Formula, Space group, Theory, Mean atomic volume [Å³/atom]
Sr₂Ni₄Mg₃Zn₃, "P2/m, #10", r2SCAN, 18.3